{"formula": "monoclinic Ag2Al2TeSe3", "sg": "C2, No. 5", "xc": "HSE06", "remark": "doubtful: it includes the strain energy of another functional's geometry", "ΔH_mix relative to AgAlTe2 (I-42d) and AgAlSe2 (I-42d) [meV atom⁻¹]": 9.675}